Computed values

Formula & Space group & Case & Method & Remark & Energy of formation [eV] \\
\hline
Cu$_{14}$ZnGe & Amm2, no. 38 & neutral copper vacancy defect (VCu) (site 3 of 7), relative to the pure elements, supercell of 48 atoms & DFT (LDA) & doubtful: it includes the strain energy of another functional's geometry & 1.77 \\
Mg$_{14}$AgIn & P4/mmm, no. 123 & neutral magnesium vacancy defect (VMg) (site 3 of 5), relative to the pure elements, supercell of 32 atoms & optPBE-vdW & - & 0.60 \\
La2Au3ZnGa4 & P-4m2 & neutral H interstitial, 30-atom cell, from the pure elements & DFT-HSE06 & doubtful: it includes the strain energy of another functional's geometry & 0.00 \\
Ba2AuIn4Ge3 & P-4m2 & neutral In-on-Ba antisite, 30-atom cell, from the pure elements & DFT-PBEsol & doubtful: it relaxed to a cell whose proportions differ from the given one's by over 8% & 2.44 \\
ZrTi$_{2}$In$_{5}$ & I4/mmm, no. 139 & neutral zirconium-on-indium antisite (ZrIn) (next to 6 In, 4 Ti and 2 Zr), relative to the pure elements, supercell of 32 atoms & DFT-HSE06 & doubtful: it includes the strain energy of another functional's geometry & 0.59 \\
Be12Mo & I4/mmm & neutral Mo vacancy, 52-atom cell, Mo-rich & DFT-r2SCAN & - & 3.59 \\
Na2ThAs2 & P-3m1 & neutral Th vacancy, 45-atom cell, from the pure elements & SevenNet-l3i5 (machine-learned potential) & - & 5.38 \\
Sc$_{5}$CO$_{5}$ & C2/m, no. 12 & neutral interstitial scandium (Sc$_{\mathrm{i}}$), relative to the pure elements, supercell of 33 atoms & r²SCAN+D3(BJ) & doubtful: it includes the strain energy of another functional's geometry & -0.97 \\
CsNa$_{2}$Bi & R$\bar{3}$m, no. 166 & neutral bismuth-on-sodium antisite (BiNa), relative to the pure elements, supercell of 32 atoms & r²SCAN+rVV10 & doubtful: it includes the strain energy of another functional's geometry & 0.87 \\
ordered Ga$_{0.4}$Al$_{0.6}$As$_{0.8}$Sb$_{0.2}$ & Imm2, no. 44 & neutral aluminum vacancy defect (VAl) (site 3 of 3), relative to the pure elements, supercell of 30 atoms & DFT-r2SCAN & - & 4.41 \\
NbMoS2Se2 & P-6m2 & neutral S-on-Mo antisite, 24-atom cell, from the pure elements & rev-vdW-DF2 & - & 4.33 \\
HCrO2 & Cc & neutral Cr vacancy, 32-atom cell, from the pure elements & WC & doubtful: it includes the strain energy of another functional's geometry & 4.80 \\
TaW3S5Se3 & Pm & neutral S vacancy (site 5 of 5), 24-atom cell, from the pure elements & PET-MAD-S 1.6 (machine-learned potential) & doubtful: it includes the strain energy of another functional's geometry & 3.48 \\
ordered Ge$_{0.5}$Si$_{3.5}$C & R3m, no. 160 & neutral interstitial carbon (C$_{\mathrm{i}}$), relative to the pure elements, supercell of 30 atoms & PET-OMat-S (machine-learned potential) & - & 2.21 \\
AuCuSn$_{2}$ & P$\bar{3}$m1, no. 164 & neutral copper vacancy defect (VCu) (next to 1 Au, 1 Cu and 6 Sn), relative to the pure elements, supercell of 36 atoms & MACE-MPA-0 (machine-learned potential) & - & 0.34 \\
W3Rh5 & Amm2 & neutral Rh vacancy (site 3 of 3), 32-atom cell, W-rich & DFT-r2SCAN & - & 2.92 \\
TaZrS$_{4}$ & P2/m, no. 10 & neutral sulfur vacancy defect (VS) (next to 1 Ta and 2 Zr), relative to the pure elements, supercell of 24 atoms & DFT (LDA) & doubtful: it includes the strain energy of another functional's geometry & 3.66 \\
Sn2Ge3Si3 & Amm2 & neutral Sn vacancy, 32-atom cell, from the pure elements & MACE-MPA-0 (machine-learned potential) & - & 1.46 \\
Cu$_{4}$GaTe$_{5}$ & Cm, no. 8 & neutral gallium-on-copper antisite (GaCu) (site 1 of 4), relative to the pure elements, supercell of 30 atoms & DFT (LDA) & doubtful: it includes the strain energy of another functional's geometry & -0.88 \\
Ba$_{2}$Rh$_{3}$PdSb$_{4}$ & P$\bar{4}$m2, no. 115 & neutral antimony vacancy defect (VSb) (site 3 of 3), relative to the pure elements, supercell of 30 atoms & DFT-PBEsol & - & 2.89 \\
La$_{6}$P$_{3}$As$_{2}$Bi & P$\bar{1}$, no. 2 & neutral interstitial arsenic (As$_{\mathrm{i}}$), relative to the pure elements, supercell of 36 atoms & DFT-HSE06 & doubtful: it includes the strain energy of another functional's geometry & 1.34 \\
La$_{7}$RuPt$_{4}$ & Cm, no. 8 & neutral lanthanum vacancy defect (VLa) (site 1 of 7), relative to the pure elements, supercell of 36 atoms & DFT-r2SCAN & - & 2.35 \\
Rb3NbSe3Te & R3m & neutral Te-on-Se antisite, 32-atom cell, from the pure elements & DFT-HSE06 & - & 0.66 \\
ScInS$_{3}$ & - & neutral sulfur vacancy defect (VS) (next to 1 In and 2 Sc) in a sheet, relative to the pure elements, supercell of 20 atoms & DFT-HSE06 & - & 2.06 \\
Ni4AuS8 & F-43m & neutral Au-on-Ni antisite, 26-atom cell, from the pure elements & MS1 & doubtful: it includes the strain energy of another functional's geometry & 1.99 \\
Y$_{3}$CuAl$_{3}$ & P$\bar{1}$, no. 2 & neutral copper-on-aluminum antisite (CuAl) (next to 3 Cu), relative to the pure elements, supercell of 28 atoms & BEEF-vdW & doubtful: it includes the strain energy of another functional's geometry & 0.65 \\
NbV4In & F-43m & neutral Nb-on-In antisite, 24-atom cell, from the pure elements & rSCAN & doubtful: it includes the strain energy of another functional's geometry & -0.56 \\
MgLa2Ge2 & P4/mbm & neutral Ge-on-Mg antisite, 30-atom cell, from the pure elements & DFT-HSE06 & doubtful: it includes the strain energy of another functional's geometry & 0.50 \\
MnFe$_{2}$PtNi$_{12}$ & I4/mmm, no. 139 & neutral nitrogen interstitial defect (N$_{\mathrm{i}}$), relative to the pure elements, supercell of 32 atoms & DFT-PBEsol & - & 0.20 \\
ZnBr$_{2}$ (zinc(II) bromide) & - & neutral zinc vacancy defect (VZn) in a sheet, in the zinc-rich limit, using a cell of 36 atoms & DFT-HSE06 & doubtful: it includes the strain energy of another functional's geometry & 4.66 \\
Ca$_{2}$ScAg$_{3}$ & P4/mmm, no. 123 & neutral interstitial scandium (Sc$_{\mathrm{i}}$), relative to the pure elements, supercell of 24 atoms & DFT (LDA) & doubtful: it includes the strain energy of another functional's geometry & 1.89 \\
Au$_{2}$Ni$_{3}$Sn$_{2}$ & R$\bar{3}$m, no. 166 & neutral interstitial gold (Au$_{\mathrm{i}}$), relative to the pure elements, supercell of 28 atoms & r²SCAN+rVV10 & - & 1.21 \\